Simulation summary

Calculations on a Zn atom (with a share of the trapped electrons; neighbours O at 2.03, 2.08 and 2.10 Å; nearest metal Zn at 2.44 Å; 1.54 Å from the defect) at an O vacancy (charge 0; the missing O was bonded to 4 Zn; nearest metals Zn at 1.5 Å, Zn at 1.7 Å, Zn at 2.4 Å, Zn at 2.9 Å and Zn at 3.0 Å) in Ga-Zn-O in the amorphous phase (Ga:Zn at. ratio 1:5) with LAK on r2SCAN geometries (remark: such values missed their lab check; a learned potential made the glass; includes a lasting rearrangement of the glass) yield a ⁶⁷Zn NMR quadrupolar coupling parameter C_Q of -10.0 MHz and a quadrupole asymmetry parameter η of 0.59.
With r²SCAN, we obtain for an O atom (bonded to 2 In and 1 Zn; 3.83 Å from the defect) at interstitial H (charge -1; as a hydroxyl; nearest metals Zn at 2.5 Å, In at 2.8 Å, Zn at 2.9 Å, Zn at 3.1 Å and In at 3.1 Å) in In-Zn-O in the amorphous phase (In:Zn at. ratio 1:2) (remark: not checked against measurements; a learned potential made the glass; it may ionize in a larger cell; metals trap two of the electrons, and in HSE06 such forms are almost never as stable as charge +1; without the cell's charged background, about 0.2 eV higher per unit of positive charge; with the core hole its sign may differ) an O 1s BE shift (initial state only) vs. mean O BE of the defect-free film of -0.41 eV and an O 1s binding energy shift in the initial-state approximation, relative to the same atom without the defect of 0.06 eV.
With PBEsol on r2SCAN+rVV10 geometries, we obtain for free-standing wz-ZnO(10-10) (bulk space group P6_3mc, thickness of 6 cation layers) (2×1, no adsorbates, 1 In_Zn + 1 N_O / 34 Å², dopants in the outermost cation layer) (remark: the same calculation in r2SCAN+rVV10 missed its lab check) a ΔE_seg(In) relative to the middle of the film, < 0 if favorable of -0.484 eV per In.
Calculations on the transition state for conversion of SiF4 and CH3SH into SiF3SCH3 and HF by homogeneous vapor-phase protonolysis (singlet reaction channel) with ωB97X-D3(BJ) yield a modulus of the imaginary frequency ω‡ of 910 cm⁻¹ and a Hirshfeld charge of the first reactant fragment of -0.29 e.